Computed values

formula  case  theory  remark  Rice-Wang strengthening energy per solute atom (positive = strengthening, negative = embrittling), solute in its most stable site on either fracture surface [eV]  change in work of separation per unit area (solute at its most stable site on either fracture surface) [J/m^2]
Ga-doped Σ3 (112)[1-10] symmetric tilt grain boundary of fcc Cu  solute coverage of one atom per 0.63 nm²  DFT (r2SCAN)  only its sign was checked against measurements  -0.42  -0.11